Computed values

At the r²SCAN shifted to the HSE06 gap level, Ba4MgRe2O12 (R3m) shows a real part of the refractive index at 589 nm with the electric field perpendicular to c of 2.29 and a n (E ∥ c, λ = 589 nm) of 2.24.

At the r²SCAN+rVV10 shifted to the HSE06 gap level, monoclinic C₁₆H₁₂N₂O₅Zn (P2₁, monoclinic) shows an index of refraction for b-polarized light (589 nm) of 1.67, an index of refraction at 589 nm for light polarized 31° from the c-axis of 1.93 and a refractive index at 589 nm in a direction 28° from the a axis of 2.13.

According to r²SCAN+rVV10 shifted to the HSE06 gap, tetragonal Ba3 Ge1 O1 (I4/mcm, tetragonal) has a real part of the refractive index at 589 nm with the electric field perpendicular to c of 3.30 and a n (E ∥ c, λ = 589 nm) of 3.35.

At the r²SCAN+U shifted to the HSE06 gap level, orthorhombic Ag1 Au1 Mn1 O4 (Imma, orthorhombic) shows an index of refraction along a at a wavelength of 589 nm of 3.77, an index of refraction for b-polarized light (589 nm) of 3.26 and a n (E ∥ c, λ = 589 nm) of 3.73.